DFT results

Task: estimate the SCAN+rVV10 result for CdHg3ZnS5 (R3m).
Answer: volume per atom 24.1 Å3/atom